DFT results

| Crystal | Symmetry | Theory | Theoretical Eg [eV] |
|---|---|---|---|
| ScB2N3 | Amm2, orthorhombic | rev-vdW-DF2 | 0.36 |